InGaSb2 (P3m1), (11-20) facet, film thickness 8.9 Å; GGA-PBEsol; electron affinity 3.88 eV
half-Heusler ScNiSb (F-43m), (110) facet, film thickness 8.5 Å; GGA-PBEsol; electron affinity 3.79 eV
MgZnO2 (Pmn21), (100) facet, film thickness 8.2 Å; HSE06@PBE; electron affinity 3.29 eV
wurtzite GaP, (10-10) facet, film thickness 13.4 Å; HSE06@PBE; electron affinity 3.56 eV; vs observed: GaP (cubic, F-43m): electron affinity 3.8 eV
Al3Se2S, sheet; PBEsol+D3(BJ); electron affinity 4.00 eV
GeBiSbTe4 (R3m), 2D slab, N = 2 layers; r2SCAN+rVV10 (remark: doubtful); electron affinity 4.12 eV
Pb2STe (R-3m), (11-20) facet, film thickness 8.9 Å; HSEsol; electron affinity 3.44 eV
Bi3SbTe6 (Cm), 2D slab, N = 2 layers; HSE06@PBE; electron affinity 4.24 eV